compound	symmetry	system	method	remark	result
4H-SiC	-	Zr_i, in the lowest form on its migration path	PBEsol	not checked against measurements	lowest principal value of the defect elastic dipole, q = +4, Fermi energy at the valence-band maximum (expansion positive) 16.8 eV; intermediate principal double-force moment of the defect (elastic dipole, positive = expansive), charge +4, Fermi level at the top of the valence band 36.6 eV; largest elastic dipole eigenvalue at charge +4, Fermi energy at the valence-band maximum (positive if the lattice expands) 36.6 eV
zinc-blende SiGe	F-43m	P on Ge's site next to interstitial H, an ordered alloy, in its lowest form at each charge	DD-r²SCAN	not checked against measurements	minimum principal component of the elastic dipole tensor for q = 0 (positive = expansive) -1.5 eV; intermediate principal elastic dipole component, charge 0 (sign convention: positive = expansive) -1.5 eV; highest principal component of the elastic dipole tensor, P_max (charge state 0, positive for expansion of the host) 3.0 eV
β-Ga2O3	-	V_Ga-Sn_Ga associate, in its lowest form at each charge	HSE06	the supercell may bias an open shell's anisotropy; not checked against measurements	minimum principal component of the elastic dipole tensor for q = 0 (positive = expansive) -4.3 eV; intermediate principal elastic dipole component, charge 0 (sign convention: positive = expansive) 2.0 eV; highest principal component of the elastic dipole tensor, P_max (charge state 0, positive for expansion of the host) 11.0 eV
zinc-blende GaSb	F-43m	interstitial O, in the lowest form on its migration path	PBEsol	not checked against measurements	minimum principal component of the elastic dipole tensor for q = 0 (positive = expansive) 2.2 eV; intermediate principal elastic dipole component, charge 0 (sign convention: positive = expansive) 2.3 eV; highest principal component of the elastic dipole tensor, P_max (charge state 0, positive for expansion of the host) 8.8 eV
Si	-	V_Si-As_Si associate, in the lowest form on its migration path	DD-r²SCAN	a rival form or path lies close; the same calculation in r2SCAN missed its lab check	minimum principal component of the elastic dipole tensor for q = 0 (positive = expansive) -21.8 eV; intermediate principal elastic dipole component, charge 0 (sign convention: positive = expansive) -4.8 eV; highest principal component of the elastic dipole tensor, P_max (charge state 0, positive for expansion of the host) 0.9 eV
beta-Si3N4	-	H_i-C_N associate, in its lowest form at each charge	DD-r²SCAN	the pair may not be bound; not checked against measurements	lowest principal value of the defect elastic dipole, q = +2, Fermi energy at the valence-band maximum (expansion positive) -10.3 eV; intermediate principal double-force moment of the defect (elastic dipole, positive = expansive), charge +2, Fermi level at the top of the valence band 14.6 eV; largest elastic dipole eigenvalue at charge +2, Fermi energy at the valence-band maximum (positive if the lattice expands) 14.6 eV
rutile SnO2	P42/mnm	vacancy of Sn next to interstitial H, in its lowest form at each charge	r2SCAN	the supercell may bias an open shell's anisotropy; not checked against measurements	lowest principal value of the defect elastic dipole, q = -2, Fermi energy at the valence-band maximum (expansion positive) 1.0 eV; intermediate principal double-force moment of the defect (elastic dipole, positive = expansive), charge -2, Fermi level at the top of the valence band 6.7 eV; largest elastic dipole eigenvalue at charge -2, Fermi energy at the valence-band maximum (positive if the lattice expands) 13.0 eV
anatase (TiO2)	-	V_O-Al_Ti associate, in its lowest form at each charge	r2SCAN	the supercell may bias an open shell's anisotropy; not checked against measurements	lowest principal value of the defect elastic dipole, q = +2, Fermi energy at the valence-band maximum (expansion positive) -0.5 eV; intermediate principal double-force moment of the defect (elastic dipole, positive = expansive), charge +2, Fermi level at the top of the valence band 7.1 eV; largest elastic dipole eigenvalue at charge +2, Fermi energy at the valence-band maximum (positive if the lattice expands) 9.3 eV
MnP-type NiSi	-	Ni_Si	RPBE	not checked against measurements	P_min, lowest principal value of the elastic dipole tensor Pij (P > 0 for expansion) -4.5 eV; intermediate principal elastic dipole component (sign convention: positive = expansive) -2.2 eV; elastic dipole tensor, max. principal value (> 0 for expansion) 2.8 eV
alpha-Al2O3	-	H_i-Si_Al associate, in its lowest form at each charge	DD-r²SCAN	the supercell may bias an open shell's anisotropy; not checked against measurements	lowest principal value of the defect elastic dipole, q = -1, Fermi energy at the valence-band maximum (expansion positive) 9.8 eV; intermediate principal double-force moment of the defect (elastic dipole, positive = expansive), charge -1, Fermi level at the top of the valence band 21.2 eV; largest elastic dipole eigenvalue at charge -1, Fermi energy at the valence-band maximum (positive if the lattice expands) 21.2 eV
θ-CuAl2	I4/mcm	W on Al's site	PBEsol	not checked against measurements	P_min, lowest principal value of the elastic dipole tensor Pij (P > 0 for expansion) -4.2 eV; intermediate principal elastic dipole component (sign convention: positive = expansive) -2.0 eV; elastic dipole tensor, max. principal value (> 0 for expansion) -1.0 eV
AlN	-	O_N-Li_Al associate, in its lowest form at each charge	DD-r²SCAN	not checked against measurements	lowest principal value of the defect elastic dipole, q = -1, Fermi energy at the valence-band maximum (expansion positive) -5.5 eV; intermediate principal double-force moment of the defect (elastic dipole, positive = expansive), charge -1, Fermi level at the top of the valence band 5.8 eV; largest elastic dipole eigenvalue at charge -1, Fermi energy at the valence-band maximum (positive if the lattice expands) 7.2 eV
monoclinic ZrO2	P21/c	Mn_i, in the lowest form on its migration path	PBEsol	a rival form or path lies close; the supercell may bias an open shell's anisotropy; not checked against measurements	lowest principal value of the defect elastic dipole, q = +3, Fermi energy at the valence-band maximum (expansion positive) -0.5 eV; intermediate principal double-force moment of the defect (elastic dipole, positive = expansive), charge +3, Fermi level at the top of the valence band 9.4 eV; largest elastic dipole eigenvalue at charge +3, Fermi energy at the valence-band maximum (positive if the lattice expands) 16.8 eV
α-quartz SiO2	-	V_O-C_Si associate, in its lowest form at each charge	HSE06	depends on the cell's size; not checked against measurements	lowest principal value of the defect elastic dipole, q = -2, Fermi energy at the valence-band maximum (expansion positive) -17.4 eV; intermediate principal double-force moment of the defect (elastic dipole, positive = expansive), charge -2, Fermi level at the top of the valence band -4.4 eV; largest elastic dipole eigenvalue at charge -2, Fermi energy at the valence-band maximum (positive if the lattice expands) 10.7 eV
InGaZnO4	P2/m	Ag_Ga, with its cations ordered, in its lowest form at each charge	DD-r²SCAN	the supercell may bias an open shell's anisotropy; not checked against measurements	lowest principal value of the defect elastic dipole, q = -1, Fermi energy at the valence-band maximum (expansion positive) 5.9 eV; intermediate principal double-force moment of the defect (elastic dipole, positive = expansive), charge -1, Fermi level at the top of the valence band 11.8 eV; largest elastic dipole eigenvalue at charge -1, Fermi energy at the valence-band maximum (positive if the lattice expands) 16.0 eV
monoclinic HfO2	-	Ta_i, in the lowest form on its migration path	HSE06	a rival form or path lies close; the supercell may bias an open shell's anisotropy; not checked against measurements	lowest principal value of the defect elastic dipole, q = +2, Fermi energy at the valence-band maximum (expansion positive) 11.6 eV; intermediate principal double-force moment of the defect (elastic dipole, positive = expansive), charge +2, Fermi level at the top of the valence band 23.4 eV; largest elastic dipole eigenvalue at charge +2, Fermi energy at the valence-band maximum (positive if the lattice expands) 24.6 eV